Simulation summary

According to r²SCAN on HSE06 geometries, a pair made of a F-on-O substitution and an O vacancy defect in A-La2O3 (charge -1, spin 1, on the O site with 6 La at a mean 2.73 Å and the O site with 4 La at a mean 2.39 Å, about Cs symmetry, nucleus: La with 6 O at 2.38 to 2.85 Å, 3.68 Å from the atom with the most spin) (remark: hardly checked against measurements for such a metal; the orbital term is left out, and may be large; the isotropic part lacks core polarization) has an isotropic hyperfine constant a_iso of ¹³⁹La of -5.47 MHz and a lanthanum-139 axial hyperfine parameter b (with A∥ = a + 2b) of 3.53 MHz.